Within r2SCAN, PdSc$_2$Si$_2$ (No. 12) (+2.4% uniaxial strain along [001]) is found to have a V/N of 17 Å³/atom.

Ga$_2$Pd$_5$Sr (No. 71) (-1.2% biaxial strain in the (100) plane) was studied in SevenNet-0 (machine-learned potential), where its V/N equals 18 Å³/atom.

Ni$_2$Ru$_3$Si$_5$ (No. 166) was studied in PET-OMat-S (machine-learned potential), where its V/N equals 12 Å³/atom.

V$_5$Ba$_5$O$_{14}$ (No. 164) (+1% biaxial strain in the (0001) plane) was studied in r2SCAN, where its V/N equals 15 Å³/atom.

Sn$_2$ZnY (No. 129) (+3.6% uniaxial strain along [100]) was studied in PBEsol, where its V/N equals 23 Å³/atom.

Within OFR2, InYOS$_2$ (No. 129) is found to have a V/N of 19 Å³/atom.

Within PBEsol, BaIn$_4$As$_2$ (No. 166) is found to have a V/N of 27 Å³/atom.

Sn$_2$Cu$_3$Au$_3$ (No. 47) was studied in PET-OMat-S (machine-learned potential), where its V/N equals 17 Å³/atom.